First-principles data

compound & case & theory & remark & transition level below conduction band (+2/+1) [eV] & transition level below conduction band (+1/0) [eV] & transition level above valence band (+2/+1) [eV] & transition level above valence band (+1/0) [eV] \\
\hline
self-trapped holes (a peroxide at charge +2) in amorphous InGaZnO4 (cooled at 3 K/ps) & on atoms within a few Å of an O site at the top of the valence band, originally bonded to Zn at 1.89 Å, Zn at 1.94 Å, Zn at 1.99 Å, Zn at 2.10 Å & HISS & a learned potential made the glass; not checked against measurements, and a related check on crystals missed; a single hole may be bound too weakly; one site in one model; a lower form of another sort isn't counted & 0.97 & 2.69 & 2.42 & 0.70 \\